Simulation summary

ordered In0.5Ga0.5N in No. 8, arsenic incorporated on the nitrogen sublattice (site 8 of 8), 1 in 16 by TM -> theoretical energy gap between occupied and unoccupied states 0.018 eV
CaAl2O4 in No. 11, carbon incorporated on the oxygen sublattice (site 3 of 4), 6.25% C by DFT (PBEsol) -> theoretical energy gap between occupied and unoccupied states 0.803 eV
chalcopyrite CuGaSe2 in I-42d, Ti substituting for Cu, 1 in 8 by DFT (PBEsol) (remark: doubtful: the moment doesn't fit the electron count, so bands are partly filled on this k-mesh) -> theoretical energy gap between occupied and unoccupied states 0.000 eV
TiSn4S9Se in No. 1, neutral vacant sulfur site (site 5 of 9), 30-atom cell by DFT-LDA -> theoretical energy gap between occupied and unoccupied states 0.000 eV
ScIn7N8 in C2/m, As substituting for N (site 1 of 4), 1 in 16 by r2SCAN meta-GGA -> theoretical energy gap between occupied and unoccupied states 0.000 eV
InGa2AsSb2 in No. 156, germanium incorporated on the gallium sublattice (site 2 of 4), 1 in 12 by SCAN -> theoretical energy gap between occupied and unoccupied states 0.000 eV
InSb5Te9 in No. 8, bromine incorporated on the tellurium sublattice (site 4 of 9), 11.1% Br by DFT-LDA -> theoretical energy gap between occupied and unoccupied states 0.000 eV
juangodoyite Na2CuC2O6 in No. 14 by DSH -> theoretical energy gap between occupied and unoccupied states 8.087 eV, largest on-site spin moment 0.876 Bohr magnetons
MoNi3 in No. 223, neutral molybdenum-on-nickel antisite, 32-atom cell by DFT (PBEsol) -> theoretical energy gap between occupied and unoccupied states 0.000 eV
TaVIr2Ge2 in No. 6, neutral vacant iridium site (site 6 of 8), 48-atom cell by DFT (PBEsol) -> theoretical energy gap between occupied and unoccupied states 0.000 eV
Ca3Ag8 in No. 229, indium incorporated on the silver sublattice (6-fold site), 1 in 32 by HSE06 hybrid DFT -> theoretical energy gap between occupied and unoccupied states 0.000 eV
CsZnAs in No. 12, tin incorporated on the arsenic sublattice, 1 in 12 by HSE06 hybrid DFT -> theoretical energy gap between occupied and unoccupied states 0.000 eV
bridgmanite (MgSiO3) in Pnma, Pb substituting for Si, 25% Pb by MS2 -> theoretical energy gap between occupied and unoccupied states 2.432 eV
8H-SiC, iridium incorporated on the silicon sublattice (site 3 of 4), 12.5% Ir by DFT-LDA -> theoretical energy gap between occupied and unoccupied states 0.000 eV
LiMnO2 in No. 70, neutral lithium-on-manganese antisite, 32-atom cell by WC -> theoretical energy gap between occupied and unoccupied states 0.000 eV
stannite Cu2CdSnSe4 in I-42m, Ir substituting for Cu, 1 in 8 by DFT (PBEsol) (remark: doubtful: the moment doesn't fit the electron count, so bands are partly filled on this k-mesh) -> theoretical energy gap between occupied and unoccupied states 0.000 eV